compound, symmetry, method, result
La2CuAs3O, Pnma, DFT (r2SCAN), nearest neighbours (La–O) 2.37 Å; nearest neighbours (Cu–As) 2.49 Å; nearest neighbours (As–As) 2.57 Å; nearest neighbours (La–As) 3.10 Å
Ti7MoN8, Fm-3m, DFT (r2SCAN), nearest neighbours (Ti–N) 2.08 Å; nearest neighbours (Mo–N) 2.16 Å
TlCr3Se5, C2/m, DFT (r2SCAN), nearest neighbours (Cr–Se) 2.49 Å; nearest neighbours (Tl–Se) 3.28 Å
LiPTeO5, P-1, DFT (r2SCAN), nearest neighbours (P–O) 1.50 Å; nearest neighbours (Te–O) 1.92 Å; nearest neighbours (Li–O) 1.96 Å
Na3LaTb2S6, C2/m, DFT (r2SCAN), nearest neighbours (Tb–S) 2.77 Å; nearest neighbours (La–S) 2.87 Å; nearest neighbours (Na–S) 2.88 Å
CaHf2WO8, Cmmm, DFT (r2SCAN), nearest neighbours (W–O) 1.90 Å; nearest neighbours (Hf–O) 2.02 Å; nearest neighbours (Ca–O) 2.20 Å
ZrO2, P4/nbm, DFT (r2SCAN), nearest neighbours (Zr–O) 2.05 Å
YCoSi2, P21/m, DFT (r2SCAN), nearest neighbours (Co–Si) 2.24 Å; nearest neighbours (Y–Si) 2.90 Å
Ca2GaRhO6, P21/c, DFT (r2SCAN), nearest neighbours (Rh–O) 1.95 Å; nearest neighbours (Ga–O) 1.96 Å; nearest neighbours (Ca–O) 2.30 Å
Mg(OH)F, P212121, DFT (r2SCAN), nearest neighbours (O–H) 0.97 Å; nearest neighbours (H–F) 1.82 Å; nearest neighbours (Mg–O) 2.04 Å
Cs3BaPb2F9, P-3m1, DFT (r2SCAN), nearest neighbours (Pb–F) 2.39 Å; nearest neighbours (Ba–F) 2.54 Å; nearest neighbours (Cs–F) 3.22 Å
NdNiGa4, Cmcm, DFT (r2SCAN), nearest neighbours (Ni–Ga) 2.31 Å; nearest neighbours (Ga–Ga) 2.57 Å; nearest neighbours (Nd–Ga) 2.96 Å
ZrPd2P2, P-3m1, DFT (r2SCAN), nearest neighbours (Pd–P) 2.37 Å; nearest neighbours (Zr–P) 2.72 Å
CaYCuTeSe2, Cmcm, r²SCAN+rVV10, nearest neighbours (Cu–Se) 2.44 Å; nearest neighbours (Cu–Te) 2.62 Å; nearest neighbours (Y–Se) 2.85 Å; nearest neighbours (Ca–Se) 3.01 Å
double perovskite Ba2MnMoO6, Fm-3m, r²SCAN+U, nearest neighbours (Mo–O) 1.92 Å; nearest neighbours (Mn–O) 2.18 Å; nearest neighbours (Ba–O) 2.90 Å
NaLuCr2O8, I-4m2, DFT (r2SCAN), nearest neighbours (Cr–O) 1.64 Å; nearest neighbours (Lu–O) 2.28 Å; nearest neighbours (Na–O) 2.32 Å
In6SnBr8, R-3, r²SCAN+rVV10, nearest neighbours (Sn–Br) 2.95 Å; nearest neighbours (In–Br) 3.01 Å
UH2Br2, C2/m, r²SCAN+rVV10, nearest neighbours (U–H) 2.19 Å; nearest neighbours (H–Br) 2.59 Å
AgCrSnSe3, Cmcm, DFT (r2SCAN), nearest neighbours (Ag–Se) 2.53 Å; nearest neighbours (Cr–Se) 2.55 Å; nearest neighbours (Sn–Se) 2.71 Å
Sc4Ga2CN, P-3m1, DFT (r2SCAN), nearest neighbours (Sc–N) 2.25 Å; nearest neighbours (Sc–C) 2.26 Å; nearest neighbours (Sc–Ga) 2.96 Å
TaNb2W5, I4/mmm, DFT (r2SCAN), nearest neighbours (Ta–W) 2.77 Å; nearest neighbours (W–W) 2.77 Å; nearest neighbours (Nb–W) 2.79 Å
Rb2SeCl6, Fm-3m, r²SCAN+rVV10, nearest neighbours (Se–Cl) 2.41 Å; nearest neighbours (Rb–Cl) 3.51 Å
La2Ni4ZnP3, P-4m2, DFT (r2SCAN), nearest neighbours (Ni–P) 2.34 Å; nearest neighbours (Ni–Zn) 2.35 Å; nearest neighbours (La–Ni) 3.07 Å
NbSeS, P-3m1, r²SCAN+rVV10, nearest neighbours (Nb–S) 2.48 Å; nearest neighbours (Nb–Se) 2.61 Å
Sr2CrO4, Pna21, r²SCAN+U, nearest neighbours (Cr–O) 1.76 Å; nearest neighbours (Sr–O) 2.40 Å
LaIrI, P-3m1, r²SCAN+rVV10, nearest neighbours (Ir–Ir) 2.52 Å; nearest neighbours (La–Ir) 3.14 Å; nearest neighbours (La–I) 3.33 Å
Ga2OsO6, P42/mnm, DFT (r2SCAN), nearest neighbours (Os–O) 1.85 Å; nearest neighbours (Ga–O) 1.93 Å
Hf2NiSi2, P4/mbm, DFT (r2SCAN), nearest neighbours (Si–Si) 2.35 Å; nearest neighbours (Ni–Si) 2.41 Å; nearest neighbours (Hf–Si) 2.64 Å
YAg8, I4/mmm, DFT (r2SCAN), nearest neighbours (Ag–Ag) 2.84 Å; nearest neighbours (Y–Ag) 2.98 Å
ZrNbSnC, P-3m1, DFT (r2SCAN), nearest neighbours (Nb–C) 2.22 Å; nearest neighbours (Zr–C) 2.30 Å; nearest neighbours (Nb–Sn) 2.98 Å
Rb2BaHg2S4, C2/m, r²SCAN+rVV10, nearest neighbours (Hg–S) 2.47 Å; nearest neighbours (Ba–S) 3.11 Å; nearest neighbours (Rb–S) 3.41 Å
Sc4TiAu5, P4/mmm, DFT (r2SCAN), nearest neighbours (Ti–Au) 2.86 Å; nearest neighbours (Sc–Au) 2.90 Å